DFT results

With SevenNet-0 (machine-learned potential), we obtain for AlSc2LuN4 (space group I4/mmm, tetragonal) (at 6 GPa) an atomic volume of 11.1 Å³ per atom.